Within transition-state theory on r2SCAN+rVV10, the reaction C4H12NSi* + H2O → C4H13NOSi + H* at a full inhibitor layer of bis(dimethylamino)dimethylsilane (bound by SiMe2(NMe2)2 + H* → SiC4H12N* + C2H7N; 2.0 per nm²) on amorphous TiO2 with 4.1 OH per nm² (1.46 nm² cell, gas at 10 Pa) (remark: this method missed its lab check on layers' densities and losses; one patch of a glass that a learned potential made; the loss may only thin the layer; with estimated vibrations) is found to have a log10 of net reaction events per site per second at 150 °C, disregarding competing reactions of -5.2, a log10 of net reaction events per site per second at 250 °C, disregarding competing reactions of -4.3, a log10 of net reaction events per site per second at 350 °C, disregarding competing reactions of -3.7 and a log10 of net reaction events per site per second at 450 °C, disregarding competing reactions of -3.2. A Si atom (in SiH3; bonded to 3 H, and to N of the surface) of reacted SiH4 (split into SiH3 (on N and Si) and H (on Si)) on pristine (0001) facet of β-phase Si3N4 (coverage = 0.67/nm2) was studied in r2SCAN ΔSCF on r2SCAN+rVV10 geometries (remark: its lab check passed, but had no case like this; the surface is metastable, as it has a lower form; other products may be lower), where its Si 2p3/2 XPS peak position on a binding-energy scale zeroed at the adsorbate-free surface's vacuum level and calibrated with one measured line equals 107.49 eV, its Si 2p3/2 core-level shift with respect to the substrate line equals 0.68 eV, its ΔBE_initial(Si 2p3/2) vs. substrate peak equals 0.63 eV and its Si 2p3/2 core-level shift from the substrate line (final-state part only) equals 0.05 eV. Within r²SCAN, a Ga atom (bonded to 4 O at 1.85 to 1.89 Å) (the higher in coupling of 2 such) in amorphous InGaZnO4 (cooled at 3 K/ps) (defect-free, quenched sample 5) (remark: such values missed their lab check; a learned potential made the glass) is found to have a C_Q (e²qQ/h) of ⁷¹Ga of 21.6 MHz and an asymmetry ηQ of the quadrupole coupling tensor of 0.69. Within r²SCAN, the C_i defect in trigonal Ni2Al3 (space group P-3m1) (ground-state configuration, C adjacent to 1 Ni and 4 Al) is found to have a C LVM energy (lowest of 3 modes, fixed host) of 65 meV, an intermediate ħω of the three localized C modes in a rigid host lattice of 68 meV and a highest of the three localised-mode energies of carbon (frozen host) of 80 meV. gaseous GeH2(AsH3) (name: (arsine)dihydridogermanium) was studied in ωB97M-V//ωB97X-D3(BJ) (remark: not checked against measurements), where its vertical ionisation energy (VIE) equals 8.30 eV, its adiabatic ionization energy (AIE) equals 7.65 eV and its AEA with rearrangement upon electron attachment equals 0.65 eV. The Ni_Hf defect in baddeleyite-type HfO2 (lowest-energy configuration for each charge state) was studied in HSE (remark: not checked against measurements), where its trace of the relaxation volume tensor for q = -2, EF at the VBM equals 1.7 Å³ and its relaxation volume in charge state -2 with the Fermi level at the conduction band minimum equals 1.6 Å³. The H_i–C_Si center in zincblende Si0.5Ge0.5 (an ordered alloy, charge 0, spin 1/2, about C3v symmetry, nucleus: Si with 4 Ge at 2.39 to 2.40 Å, 5.81 Å from the atom with the most spin, mean of 3 alike) was studied in PBEsol on HSE06 geometries, where its net spin within the atom's Voronoi cell equals 0.025 electrons. Within r2SCAN-D4//PBE0-D3(BJ), the gas-phase reaction InH2Et → InH3 + C2H4 (remark: not checked against measurements) is found to have an enthalpy of reaction at 298 K of 103.7 kJ mol⁻¹. Within HSE06-D3(BJ) on r2SCAN+rVV10 geometries, a bilayer of WSSe (Se-W-S from the bottom) on WSe2 midway between AbA BcB and AbA CaC stacking (stacking notation starts at the bottom, capitals mark anions, common in-plane lattice imposed on the layers) (remark: not checked against measurements) is found to have a potential step ΔV (upper minus lower vacuum) of -731.8 mV. a single Ta_Ru defect on a site 2.3 Å under the stepped (10-15) surface of Ru was studied in rev-vdW-DF2 (remark: this method missed its lab check on pure metals), where its formation energy of substitutional Ta on the Ru site (referenced to the elemental solids) equals -1.15 eV and its impurity segregation energy, E(this site) − E(same site type 3.9 Å deep) equals -0.27 eV. Within B2GP-PLYP-D3(BJ)//ωB97X-D3(BJ), the gas-phase dissociative electron attachment e⁻ + SnMe2(OMe) → SnMe(OMe) + CH3⁻ (remark: not checked against measurements) is found to have a thermochemical onset at 0 K of 1.18 eV. Within r2SCAN+rVV10 on r2SCAN geometries, an extra Tl atom in amorphous InGaZnO4 (charge +1, Fermi level at mid-gap, mean over cells' lowest sites) (remark: not checked against measurements; a learned potential made the glass; charge or spin leaves the guest in some cells) is found to have a solution energy relative to bulk Tl of -1.15 eV and an incorporation energy relative to an isolated Tl atom of -3.50 eV. the reaction dmap* → CH3N(CH3)CH2C(CH3)O* + H* on Si-terminated NiSi2(111) (dmap: 1-dimethylamino-2-propoxide) was studied in harmonic transition-state theory on RPBE//rev-vdW-DF2 (remark: the barrier may be too low, as DFT didn't follow the whole path), where its log10(k1/s⁻¹), forward step, T = 200 °C equals -1.9, its log10(k1/s⁻¹), forward step, T = 300 °C equals 0.8, its log10(k1/s⁻¹), forward step, T = 400 °C equals 2.7 and its log₁₀(k_−1/s⁻¹), reverse step, per site with θ = 1 for each reacting adsorbate, T = 300 °C equals 6.8. An O atom (bonded to 4 In; 2.73 Å from the defect) at an O vacancy holding one H (charge -1; as H on metal; the missing O was bonded to 3 In and 1 Zn; nearest metals Zn at 1.8 Å, In at 2.2 Å, In at 2.7 Å, In at 2.8 Å and In at 3.4 Å) in amorphous phase of In-Ga-Zn-O with 2:1:1 cation stoichiometry was studied in r²SCAN (remark: not checked against measurements; a learned potential made the glass; it may ionize in a larger cell; metals trap two of the electrons, and in HSE06 such forms are almost never as stable as charge +1; without the cell's charged background, about 0.2 eV higher per unit of positive charge; with the core hole its sign may differ), where its initial-state contribution to the O 1s binding energy shift from the average over O atoms in the defect-free film equals 0.35 eV and its initial-state O 1s core-level binding energy shift relative to the same atom in the defect-free structure equals 0.02 eV. the gas-phase reaction MoO2Cl2 + HF → MoO2FCl + HCl was studied in transition-state theory on CCSD(T)//PBE0-D3(BJ) (remark: not checked against measurements; the barrier from the reactants' complex may be much higher), where its lg(k′/s⁻¹) at 200 °C and 100 Pa coreactant partial pressure, pseudo-first-order equals -2.4, its lg(k′/s⁻¹) at 300 °C and 100 Pa coreactant partial pressure, pseudo-first-order equals -1.5 and its lg(k′/s⁻¹) at 400 °C and 100 Pa coreactant partial pressure, pseudo-first-order equals -0.9. Within PBEsol + dilute-defect thermodynamics, the Si_i defect in orthorhombic ZrSi2 (space group Cmcm) (most favourable hollow-site position identified, excluding dumbbell configurations) (remark: not checked against measurements) is found to have an Arrhenius formation energy at 300 °C at exact stoichiometry of 2.93 eV, an effective formation energy at 300 °C with 0.2 at.% excess Si of 2.33 eV and an effective formation energy at 300 °C with 0.2 at.% excess Zr of 4.19 eV. MeSO3H adsorbed on amorphous SiO2 with 4.1 F per nm² (molecular adsorption, coverage 0.69 nm⁻²) was studied in r2SCAN+rVV10 (remark: one small patch, and a learned potential made the glass; the surface is metastable, as it has a lower form), where its adsorbate charge state from Bader charge analysis (net charge, electron gain negative) equals -0.01 e and its adsorption-induced change in vacuum level, ΔE_vac equals -0.42 eV. Rh(acac)(CO)2 adsorbed on Al/Rh-terminated RhAl(110) (acac: acetylacetonate) was studied in rev-vdW-DF2, where its nearest surface Al distance from adsorbate Rh equals 2.41 Å, its shortest Rh(adsorbate)–Rh(surface) bond length equals 2.72 Å, its nearest surface Rh distance from adsorbate C equals 1.97 Å, its nearest surface Al distance from adsorbate O equals 1.94 Å, its r_max(C–C), adsorbate-internal bonds equals 1.51 Å and its longest rhodium-oxygen bond length in the adsorbate equals 2.25 Å. SiO adsorbed on Si-terminated PtSi(011) (axes b < a < c) was studied in rev-vdW-DF2 (remark: this method missed its lab check on binding energies), where its ΔG of adsorption at 200 °C and a pressure of 10 Pa, harmonic adsorbate model equals -1.38 eV, its ΔG of adsorption at 300 °C and a pressure of 10 Pa, harmonic adsorbate model equals -1.13 eV and its ΔG of adsorption at 400 °C and a pressure of 10 Pa, harmonic adsorbate model equals -0.88 eV. Within PBEsol on r2SCAN geometries, substitutional Al on the Ta site in amorphous Ni50Ta50 (avg. over sites) (remark: not checked against measurements; a learned potential made the glass; only 2 sites gave a value; sites were chosen for an easy hop of the host's atom) is found to have a defect-pair binding energy with a neighbouring V_Ta (positive: attractive, negative: repulsive) of 0.02 eV and an Em (hop into adjacent Ta vacancy) of 0.27 eV. Within r²SCAN, a vacancy of O next to a vacancy of O in beta-Ga2O3 (space group C2/m) (in its lowest form at each charge) (remark: not checked against measurements) is found to have a trace of the relaxation volume tensor for q = +2, EF at the VBM of -0.6 Å³, a relaxation volume in charge state +2 with the Fermi level at the conduction band minimum of 13.8 Å³, a ∂E^f/∂ε_biax, (001) plane, tensile ε > 0, q = +2, EF = VBM of 89 meV/% and a strain sensitivity of the charged-state formation energy at the VBM, q = +2, uniaxial tensile stress along [100], signed per unit tensile strain of -10 meV/%. Within HSE06 on r2SCAN geometries, an O atom (neighbours Ga at 1.85 Å (which has 4 O), Ga at 1.90 Å (3 O), Zn at 1.94 Å (5 O); 3.06 Å from the defect) at an O vacancy (charge +1; the missing O was bonded to 1 Ga and 3 Zn; nearest metals Ga at 2.0 Å, Zn at 2.2 Å, Zn at 2.3 Å, Zn at 2.7 Å and Zn at 3.3 Å) in a-Ga-Zn-O (cation ratio Ga:Zn = 1:2) (remark: a learned potential made the glass; this form is never the stable one in HSE06) is found to have a l = 0 component of the spin population in the atom's PAW augmentation sphere of 0.007 electrons and a p component of the local spin magnetization in the PAW sphere of 0.045 electrons. The reaction [C4H3S]* + Ru(EtCp)2 → EtCp* + [C4H3S]Ru(EtCp)* (Ru(EtCp)2 = bis(ethylcyclopentadienyl)ruthenium) at a full inhibitor layer of thiophene (bound by thiophene → C4H3S* + ½ H2; 3.9 per nm²), less one molecule per cell, on clean TiN (100) facet (1.78 nm² surface unit cell) was studied in r2SCAN+rVV10 (remark: not checked against measurements; from a constrained structure, not a true saddle), where its ETS − E(separated reactants) equals 2.72 eV and its activation energy from the adsorbed state equals 3.92 eV. An O atom (bonded to 4 In; 3.91 Å from the defect) at interstitial H (charge -1; as a hydroxyl; nearest metals In at 2.6 Å, In at 2.7 Å, In at 2.8 Å, In at 2.8 Å and In at 3.1 Å) in amorphous In2O3 was studied in r²SCAN (remark: not checked against measurements; a learned potential made the glass; it may ionize in a larger cell; metals trap two of the electrons, and in HSE06 such forms are almost never as stable as charge +1; includes a lasting rearrangement of the glass; without the cell's charged background, about 0.2 eV higher per unit of positive charge; with the core hole its sign may differ), where its initial-state contribution to the O 1s binding energy shift from the average over O atoms in the defect-free film equals -0.15 eV and its initial-state O 1s core-level binding energy shift relative to the same atom in the defect-free structure equals 0.10 eV.